Simulation summary

YScO₃(110) [Pnma]/MoO₂(100) [P4₂/mnm] interface by r²SCAN+rVV10 (remark: this method missed its lab check) => electronic permittivity of the film along the normal 4.36
interface of InP with In₀.₁₈₇₅Al₀.₅₆₂₅Ga₀.₂₅As, coherently strained to (001)-oriented InP by HSE06 + spin-orbit coupling => electron barrier from the first layer into the second 0.364 eV, hole barrier from the first layer into the second -0.253 eV, calculated first layer's gap 1.384 eV, calculated second layer's gap 1.495 eV
crystalline NbAlN₂ on top of a-Al₂O₃, with 4.5 O/nm² at the interface by r²SCAN with HSE06 band edges (remark: a learned potential made the glass; doubtful) => hole barrier 3.81 eV
interface of SiGe (Ge fraction 0.875) with ZnSe, coherently strained to (110)-oriented Ge by HSE06 + spin-orbit coupling => hole barrier from the first layer into the second 1.490 eV, calculated first layer's gap 0.767 eV, calculated second layer's gap 2.319 eV
GaAs(110) with a Cr₃Si overlayer by DFT (r2SCAN) => interface energy 1.99 J/m²
RuO₂(110) [P4₂/mnm]/Zn₂SnO₄(001) [Imma] [spinel (100)] interface by r²SCAN+rVV10 => shortest distance across 1.93 Å
R-3m Bi(01-12) on P42/mcm AgTaF6(102) by r²SCAN+rVV10 => shortest distance across 2.91 Å, interface dipole -2.62 eV
CaMg₂Sb₂(101̄1) [P3̄m1] contacted by NiSi(001) [Pnma] by r²SCAN+rVV10 with HSE06 band edges (remark: this method failed a lab check: a barrier's change between two metals on one substrate) => electron barrier 0.55 eV, hole barrier 0.62 eV
Ga substituting for Ge at the NiGe(010)/Ge(001) interface, incorporated dose: 1.55x10^14 at/cm2 by DFT (r2SCAN) (remark: an idealized interface; this method failed its lab check) => energy relative to the main interface site (in place of Ge, in the interior of NiGe) 0.11 eV
HfC on CdTe(001) by DFT (r2SCAN) => interface energy 1.37 J/m²
AlSb(001) with a RuB₂ overlayer by DFT (r2SCAN) => interface energy 1.13 J/m²
GaP(001) with a NbIr₃ overlayer by DFT (r2SCAN) => interface energy 0.47 J/m²